First-principles data

Hf2CuIn (space group P4/mmm) by r2SCAN-L -> enthalpy of formation -0.11 eV per atom
ZrTaSi2Te2 (space group Imma) by HSE06+D3(BJ) -> enthalpy of formation -0.76 eV per atom